According to HSE06, the (C_i–O_i) defect complex in 4H-silicon carbide (4H polytype, charge -1, spin 1/2, about Cs symmetry, nucleus: Si with 4 C at 1.76 to 1.89 Å, 1.76 Å from the atom with the most spin) (remark: the isotropic part lacks core polarization) has an isotropic ²⁹Si hyperfine coupling a of 30.5 MHz and an axial ²⁹Si hyperfine coupling b (A∥ = a + 2b) of 0.74 MHz.
At the PBEsol on HSE06 geometries level, the (C_i–O_i) defect complex in silicon (charge +1, spin 1/2, about Cs symmetry, nucleus: Si with 4 Si at 2.32 to 2.36 Å, 3.42 Å from the atom with the most spin, mean of 2 alike) (remark: sensitive to the k-mesh; rough, as it's sensitive to the k-mesh; the isotropic part lacks core polarization) shows an isotropic ²⁹Si hyperfine coupling a of -11.7 MHz and an axial ²⁹Si hyperfine coupling b (A∥ = a + 2b) of -3.65 MHz.
At the PBEsol on HSE06 geometries level, the (C_N–C_N) defect complex in beta-silicon nitride (P6_3/m) (charge -1, spin 1/2, on the N site with 3 Si at a mean 1.73 Å and the N site with 3 Si at a mean 1.73 Å, about C3h symmetry, nucleus: Si with 4 N at 1.70 to 1.74 Å, 4.3 Å from the atom with the most spin, mean of 3 alike) (remark: this charge is never the stable one; the isotropic part lacks core polarization) shows an isotropic ²⁹Si hyperfine coupling a of 1.90 MHz and an axial ²⁹Si hyperfine coupling b (A∥ = a + 2b) of 0.14 MHz.
At the PBEsol on HSE06 geometries level, the (H_i–H_i) defect complex in quartz (silica) (P3_221) (charge -1, spin 1/2, about C2 symmetry, nucleus: Si with 2 H at 1.63 Å and 4 O at 1.68 to 1.73 Å, 1.63 Å from the atom with the most spin) (remark: this charge is never the stable one; the isotropic part lacks core polarization) shows an isotropic ²⁹Si hyperfine coupling a of 35.2 MHz and an axial ²⁹Si hyperfine coupling b (A∥ = a + 2b) of -12.5 MHz.